Calculated properties

Co(C2H8N2)(C2O4) (space group P-1, no. 2) / r2SCAN+rVV10 / shear modulus G 15.4 GPa / Young's modulus of elasticity 40.4 GPa / transverse contraction ratio 0.31 / calculated density 2.16 g/cm³ / bulk modulus (K) 27.1 GPa / universal elastic anisotropy (AU) 8.6
Al3Ru2NiZr2Hf (space group Amm2, no. 38) / r2SCAN meta-GGA / CIELAB lightness 79 / CIELAB a* (+ red, − green) -1 / b* 1 / chroma in the CIE L*a*b* colour space 1
GaAgSiS4 (space group I-4, no. 82) / r2SCAN meta-GGA / n(S 3p) per atom summed over filled states 4.6 / band center ε_3p − E_VBM of occupied S states -2.76 eV
InRh5Ca2B2 (space group P4/mbm, no. 127) / r2SCAN meta-GGA / CIELAB lightness 74 / CIELAB a* (+ red, − green) 3 / b* 5 / chroma in the CIE L*a*b* colour space 5